Q: What does r2SCAN+D3(BJ) give for Sr2LuWO6 (space group C2/m) (+2.25% shear strain between [100] and [010])?
A: The density of states within about 0.2 eV of the Fermi level is 0.351 states/eV per atom, the energy relative to the unstrained cell is 0.927 meV/atom and the shear stress is 1.007 GPa.